ordered RhSn0.25Si0.75 (space group Pm) by DFT-r2SCAN -> colour CIELAB (L*) 75, colour CIELAB (a*) -2, colour CIELAB (b*) 0.00, colour CIELAB (C*) 2
LaMg11Rh (space group C2/m) by DFT-r2SCAN -> colour CIELAB (L*) 86, colour CIELAB (a*) 1, colour CIELAB (b*) 5, colour CIELAB (C*) 5